At the HSEsol level, Ga5 Sr1(11-20) in P6/mmm (slab thickness = 9.1 Å) (remark: doubtful) shows a density of states within about 0.2 eV of the Fermi energy of 0.428 states/eV per atom.
According to PBEsol, neutral v_Fe (9-fold site) in Ce2 Co5 Fe12 in R-3m (38-atom host supercell) (remark: doubtful) has a density of states within about 0.4 eV of the Fermi energy of 1.410 states/eV per atom, a spin polarization near E_F of -31.51 %, a total spin moment m_s of the cell of 60.81 μB and a largest on-site spin moment of 2.238 μB.
According to HSE06, O2 Y1(010) in C2/m (slab thickness = 3.7 Å) has a calculated energy gap of 4.10 eV.
At the r²SCAN level, the (100) surface of HfWS4 in P21 (5.6 Å film) shows a calculated energy gap of 0.00 eV.
At the LDA level, Fe1 Ge1 Hf1 in I4/mmm shows a density of states within about 0.2 eV of the Fermi energy of 0.792 states/eV per atom, a spin polarization near E_F of -28.25 % and a largest on-site spin moment of 1.332 μB.
According to rev-vdW-DF2, Ba3Mg2Zn in P4/mmm has a density of states within about 0.4 eV of the Fermi energy of 0.942 states/eV per atom.
At the BEEF-vdW level, a neutral Ag vacancy (next to 7 Ag and 6 Cu) in Ag5Cu6Al in Cm (36-atom cell, from the pure elements) (remark: doubtful: it includes the strain energy of another functional's geometry) shows an energy of formation of 0.73 eV.
At the MS2 level, Se_Cl (site 1 of 2) in Cl3 Li6 N1 in P-3m1 (site fraction 1/12) (remark: doubtful: the moment doesn't fit the electron count, so bands are partly filled on this k-mesh) shows a total spin moment m_s of the cell of 0.778 μB and a largest on-site spin moment of 0.074 μB.
At the LDA level, the (11-20) surface of InAuCuBi in P3m1 (6.5 Å film) shows a density of states within about 0.2 eV of the Fermi energy of 0.554 states/eV per atom.
At the PBEsol level, Ca1 Li1 Sn1(11-20) in P-6m2 (slab thickness = 9.7 Å) shows a density of states within about 0.2 eV of the Fermi energy of 0.360 states/eV per atom.
At the HISS level, Br1 N3 Pb1 in Pnma shows a calculated min. direct gap of 4.178 eV and a direction-averaged hole mass m_h (harmonic mean) of 0.693 m₀.
At the HSE06 level, Au1 Li2 Sn2 in I41/amd (remark: doubtful: it includes the strain energy of another functional's geometry) shows a formation energy from the elements of -0.46 eV/atom.
At the PET-OMat-S (machine-learned potential) level, Fe1 Mn1 Sn4(100) in I422 (slab thickness = 6.5 Å) shows a surface formation energy of 0.83 J m-2.
According to WC, Ca_La in Cu1 La1 O3 in Ama2 (site fraction 1/8) (remark: doubtful: it includes the strain energy of another functional's geometry) has a substitution energy E_sub of 3.61 eV.
According to PET-MAD-S 1.6 (machine-learned potential), Nb5 V1(100) in C2/m (slab thickness = 4.8 Å) has a surface formation energy of 2.41 J m-2.
At the HSE06 level, vanadium on the Cd site in As2 Cd1 in I4122 (site fraction 1/16) shows a substitution energy E_sub of 0.07 eV.
At the DD-RSH-CAM level, S substituting for Te in Cd2SeTe in I-42d (1 in 8) shows a calculated HOMO-LUMO energy gap ΔE_HL of 1.485 eV.
At the HSE06 level, a (001) surface slab of Na2 O3 Ti1 (about 8 Å thick, with silver in place of the outermost sodium) shows a calculated energy gap of 3.91 eV.
According to PET-OMat-S (machine-learned potential), Co2 N2 Sr1 in I4/mcm has a formation energy from the elements of -0.40 eV/atom.
At the HSE06 level, the (100) surface of BiF3 in Pnma (13.0 Å film) shows an E_vac − E_CBM of 2.52 eV.
At the WC level, Cd_Al in Al2 Ga1 Hf1 in I4/mmm (site fraction 1/18) shows a density of states within about 0.4 eV of the Fermi energy of 0.338 states/eV per atom.
At the TM level, Ag9 Al16 Cu9 In2 in Cm (long dopant–dopant distance) shows a density of states within about 0.4 eV of the Fermi energy of 0.306 states/eV per atom.
According to BEEF-vdW, neutral v_Ni (site 1 of 2) in Fe1 Ni1 Pd1 Pt1 in Amm2 (32-atom host supercell, chemical potentials taken from the elemental phases) (remark: doubtful: it includes the strain energy of another functional's geometry) has an energy of formation of 1.25 eV.
According to r²SCAN, B1 H4 K1(100) in P42/nmc (slab thickness = 11.6 Å) has a surface formation energy of 0.25 J m-2.
According to r²SCAN+SOC, Y1 Zn4 Zr1 in F-43m has a density of states within about 0.4 eV of the Fermi energy of 0.896 states/eV per atom.
According to r²SCAN+SOC, a neutral Zn-on-Au antisite in Au2Cu3Zn3 in Pmmm (32-atom cell, from the pure elements) (remark: doubtful: it includes the strain energy of another functional's geometry) has an energy of formation of 0.37 eV.
At the HSE06 level, Au1 Ga1 Se2(010) in Pna21 (slab thickness = 4.3 Å) shows an average nearest-neighbor distance ⟨d_NN⟩ of 2.447 Å, a separation of the film's two opposite outermost atomic planes of 2.486 Å and a closest atom–atom distance of 2.438 Å.
According to PBEsol, a neutral Ta vacancy in TiTaCo2 in P4/mmm (32-atom cell) has a density of states within about 0.4 eV of the Fermi energy of 1.038 states/eV per atom.
According to PBEsol, K2SrCr2O8 in R-3m (remark: doubtful) has a direction-averaged hole mass m_h (harmonic mean) of 2.559 m₀.
At the r²SCAN+D3(BJ) level, P_Se (site 5 of 5) in ordered GaTe0.375Se0.625 in P3m1 (20% P doping) shows a lattice parameter a of 3.874 Å, a unit-cell parameter c of 32.12 Å, a doped-site bond distance d_avg, averaged over the 3 nearest neighbours of 2.324 Å and a relative change in mean atomic volume of -2.180 %.
At the HSE06 level, the (110) surface of Rh3Ni in Pmmm (6.5 Å film) shows a calculated energy gap of 0.00 eV.
At the HSE06 level, the (311) surface of L12 NbRu3 in Pm-3m (5.8 Å film) shows a calculated energy gap of 0.00 eV. Experimentally, bulk NbRu3 (phase not stated) has a band gap of 0 eV (a metal, no gap).